According to PBEsol ΔSCF on r2SCAN+rVV10 geometries, a surface O atom (bonded to 2 Hf, and to C of the adsorbate; level with the adsorbate-free surface's top heavy atom) beside intact adsorbed CF3COOH on clean m-HfO2(-111) (surface coverage 0.76 nm⁻²) (remark: its lab check passed, but had no case like this; at best metastable, as a reacted form is lower; a bond of the surface opens) has an E_B(O 1s) (adsorbate-free surface E_vac = 0, calibrated to one experimental line) of 537.20 eV and an E_B(O 1s) − E_B(substrate O 1s) of 1.55 eV.
At the r2SCAN ΔSCF on r2SCAN+rVV10 geometries level, an O atom (in ClMoO2; bonded to Mo, and to W of the surface; one of 2 alike) of the adsorbed product of the step MoO2Cl2 → MoO2Cl* + Cl* on W(110), with half a layer of O in threefold hollows (2×1) (coverage 0.88 per nm²) (remark: its lab check passed, but had no case like this; the product may have lower forms) shows an E_B(O 1s) (E_F = 0, calibrated to one experimental line) of 530.02 eV.
At the PBEsol ΔSCF on r2SCAN+rVV10 geometries level, a surface O atom (bonded to H and 2 Zn; 0.1 Å above the adsorbate-free surface's top heavy atom; one of 2 alike) beside the adsorbed product of the step O-H* + Sn(tBu)(NMe2)3 → O-Sn(tBu)(NMe2)2* + HNMe2 on hydroxylated wurtzite ZnO(0001) (5.6 bridging OH/nm²) (surface coverage 0.92 nm⁻²) (remark: its lab check passed, but had no case like this; the slab has an unscreened polarization field; the slab's own field lowers the top's lines by roughly 0.2 eV against the substrate's; the product may have lower forms) shows an E_B(O 1s) (adsorbate-free surface E_vac = 0, calibrated to one experimental line) of 534.15 eV and an E_B(O 1s) − E_B(substrate O 1s) of 0.62 eV.
According to RPBE ΔSCF on r2SCAN+rVV10 geometries, an O atom (in ClMoO2; bonded to Mo, and to Ta of the surface; one of 2 alike) of the adsorbed product of the step MoO2Cl2 → MoO2Cl* + Cl* on distorted cubic TaN(100) without adsorbates (surface coverage 0.65 nm⁻²) (remark: its lab check passed, but had no case like this; the thin slab distorts; the surface is metastable, as it has a lower form; the program warned about the relaxation's electronic state; the slab is probably too thin, so it may be 0.4 eV off; the product may have lower forms) has an E_B(O 1s) (E_F = 0, calibrated to one experimental line) of 530.05 eV.